Calculated properties

a learned potential, on slabs that it relaxed and DFT didn't gives hexagonal Bi<sub>2</sub>Nb<sub>3</sub>S<sub>6</sub> (P6<sub>3</sub>/mcm, #193) a Wulff-averaged surface energy from slabs optimized by a machine learning interatomic potential without DFT relaxation of 0.88 J m-2, a percentage area of the dominant form in the equilibrium habit, from slabs optimised with a machine-learned interatomic potential and not DFT of 35 %, a flatness of the Wulff construction from slabs optimized with a machine-learned interatomic potential and not with DFT of 1.83, an elongation of the Wulff construction from slabs optimized with a machine learning interatomic potential but not with DFT of 1 and a Wulff shape sphericity (MLIP-relaxed slabs, no DFT relaxation) of 0.90.
DFT-r2SCAN predicts that rhombohedral CaHf<sub>3</sub>N<sub>4</sub> (R-3m, #166) has a cell volume per atom of 12.2 Å^3/atom.
DD-r2SCANH gives diopside (calcium magnesium disilicate) (C2/c, #15) a computed VBM–CBM gap of 9.12 eV.
DFT-r2SCAN predicts that NaNpO4 (Cmmm) has a cell volume per atom of 14.2 Å^3/atom.
DFT-r2SCAN predicts that orthorhombic Sr<sub>2</sub>Pd<sub>3</sub> (Cmce, #64) has an E<sub>form</sub> of -0.65 eV atom⁻¹.
the study of adsorption in HSE06 (starting from r2SCAN's structures) gives the (211) surface of Ta2Cu (I4/mcm) a hybrid-DFT (HSE06) adsorption energy for *H of -1.037 eV.
DFT-r2SCAN predicts that orthorhombic NiBeP (Pnma, #62) has a bulk modulus K of 151 GPa.
r2SCAN, against HSE06's band edges gives Zn replacing Ge in triclinic ordered Ge<sub>0.1875</sub>Si<sub>0.8125</sub> (P1, #1) an acceptor level above the VBM of 0.14 eV and an ionisation energy of the defect's deepest level with respect to the closer band edge of 0.41 eV.
r2SCAN+rVV10 predicts that orthorhombic Nd<sub>3</sub>NSe<sub>3</sub> (Pnma, #62) has a cell volume per atom of 25.3 Å^3/atom.
DFT-r2SCAN predicts that monoclinic LaV<sub>47</sub>N<sub>24</sub>(111) surface (Cm, #8) has a γ<sub>surf</sub> of 2.49 J m-2.
DFT-r2SCAN predicts that the (100) surface of Ti4NbSiSb2 (I4/mcm) has a work function of 4.21 eV.
DFT-r2SCAN predicts that ZrHg (P4/mmm) has an elastic shear modulus of 49 GPa and a tensile modulus of 129 GPa.
HSE06+D3 gives tetragonal Li<sub>2</sub>ZnSiTe<sub>4</sub> (I-42m, #121) a computed VBM–CBM gap of 1.92 eV.
DFT-r2SCAN predicts that orthorhombic tricopper germanide has an E<sub>form</sub> of 0.01 eV atom⁻¹.
r2SCAN+rVV10 predicts that trigonal Sn<sub>2</sub>Sb<sub>2</sub>Te<sub>4</sub>S (P-3m1, #164) has a magnetic moment of 0.00 μB per atom.
r2SCAN+rVV10 predicts that monoclinic Y<sub>2</sub>Hf<sub>2</sub>N<sub>3</sub>(201) surface (C2/m, #12) has a γ<sub>surf</sub> of 1.97 J m-2.